Simulation summary

amorphous La50Nb19Hf17Bi14 oxide
functional: DFT (r2SCAN)
remark: a learned potential made the glass
εs: 22.9

amorphous Sb5Se18Si26Te51
functional: DFT (r2SCAN)
remark: a learned potential made the glass
εs: 10.2

amorphous Ge50Si20S30
functional: DFT (r2SCAN)
remark: a learned potential made the glass
εs: 15.8

amorphous Ag10Ge17S73
functional: DFT (r2SCAN)
remark: a learned potential made the glass
εs: 9.17

amorphous Si92Ge8 oxide
functional: DFT (r2SCAN)
remark: a learned potential made the glass
εs: 3.92

amorphous Hf0.52Nb0.28Ba0.2O1.94
functional: DFT (r2SCAN)
remark: a learned potential made the glass
εs: 17.3

amorphous SiAlOxNy (Si:Al = 71:29, O:N = 60:40)
functional: DFT (r2SCAN)
remark: a learned potential made the glass
εs: 6.40

amorphous SiAlBOxNy (Si:Al:B = 50:43:7, O:N = 88:12)
functional: DFT (r2SCAN)
remark: a learned potential made the glass
εs: 5.77

amorphous Si0.56Al0.38Ca0.06O1.75
functional: DFT (r2SCAN)
remark: a learned potential made the glass
εs: 5.44

melt-quenched amorphous Si-La-Ti-O (cation ratio Si:La:Ti = 52:35:13)
functional: DFT (r2SCAN)
remark: a learned potential made the glass
εs: 12.8

amorphous SiAlYOxNy (Si:Al:Y = 57:27:16, O:N = 80:20)
functional: DFT (r2SCAN)
remark: a learned potential made the glass
εs: 8.56

amorphous Si54La40B6 oxide
functional: DFT (r2SCAN)
remark: a learned potential made the glass
εs: 11.8

amorphous Zn0.74Ge0.2In0.06O1.23
functional: DFT (r2SCAN)
remark: a learned potential made the glass
εs: 11.7

amorphous SiYOxNy (Si:Y = 75:25, O:N = 75:25)
functional: DFT (r2SCAN)
remark: a learned potential made the glass
εs: 9.05

amorphous Si0.51K0.28B0.16Li0.05O1.425
functional: DFT (r2SCAN)
remark: a learned potential made the glass
εs: 5.55

amorphous As18Ge17Se32Te33
functional: DFT (r2SCAN)
remark: a learned potential made the glass
εs: 15.3

amorphous Se0.6Sb0.4
functional: DFT (r2SCAN)
remark: a learned potential made the glass
εs: 27.3

amorphous Sb28Ge20S47Te5
functional: DFT (r2SCAN)
remark: a learned potential made the glass
εs: 17.3

amorphous Sn0.44Zn0.3Si0.14In0.12O1.64
functional: DFT (r2SCAN)
remark: a learned potential made the glass
εs: 12.7

amorphous HfBaOxNy (Hf:Ba = 88:12, O:N = 59:41)
functional: DFT (r2SCAN)
remark: a learned potential made the glass
εs: 23.3

amorphous Hf50Lu38Al12 oxynitride with 50% N
functional: DFT (r2SCAN)
remark: a learned potential made the glass
εs: 20.5

amorphous As20Sb6Se74
functional: DFT (r2SCAN)
remark: a learned potential made the glass
εs: 10.6

amorphous Si0.58B0.3Ba0.06Ge0.06O1.79
functional: DFT (r2SCAN)
remark: a learned potential made the glass
εs: 4.63

amorphous S27Sb36Se37
functional: DFT (r2SCAN)
remark: a learned potential made the glass
εs: 20.1